According to GFN1-xTB (tight binding), trigonal GaAl₂PAs₂ (space group P3m1) (ε_[0001] = -1%, uniaxial) has a strain energy of 0.707 meV per atom and an applied uniaxial stress (σ > 0 for tension) of -1.040 GPa. According to LDA, 2H-molybdenum ditelluride (ε_[112̄0] = +0.5%, uniaxial) has a strain energy of 0.235 meV per atom and an applied uniaxial stress (σ > 0 for tension) of 0.616 GPa.